* clean (0001) surface of ruthenium, surface Ru atom (bonded to 9 Ru, and to C of the adsorbate; level with the adsorbate-free surface's top heavy atom; one of 6 alike) beside reacted GaMe3 (split into CH3Ga (on Ru) and 2 × CH3 (on Ru)), coverage 0.99 per nm²: r2SCAN+rVV10 (remark: other products may be lower) shortest bond length Ru-Ru 2.58 Å, longest bond length Ru-Ru 2.75 Å, bond length Ru-C (to the adsorbate) 2.29 Å